Computed values

Compound	Space group	Theory	Bulk modulus [GPa]
CoMn₃B₄	Pm, No. 6	r2SCAN	260
Ta₅TiC₄	C2/m, No. 12	r2SCAN	264
Rh₈Ag₇KS₁₆	Cm, No. 8	r2SCAN	86
Sc17SnB36	R-3m	r2SCAN	192
NbCuO₃	C2/m, No. 12	PBEsol	46
ZnNa₂I₄	Pnma, No. 62	r2SCAN+rVV10	15
InNbO3	R-3	r2SCAN+rVV10	39
Bi2Ge2S5	P-3m1	r2SCAN	29
Cu₃Ni₆Co₂	R3̄m, No. 166	r2SCAN	206
OsMg₂Y₃	P4/mmm, No. 123	r2SCAN	55
Zr₃₁AlN₃₂	Pm3̄m, No. 221	r2SCAN	263
NbSr₃NaO₆	R3̄c, No. 167	r2SCAN+rVV10	105
CrGe₂	P6₂22, No. 180	r2SCAN	67
FeVB	Pnma, No. 62	r2SCAN	256
Sn₄Cu₄Sm₃	Immm, No. 71	r2SCAN	87
GaPd₄Ge	Pnma, No. 62	r2SCAN	158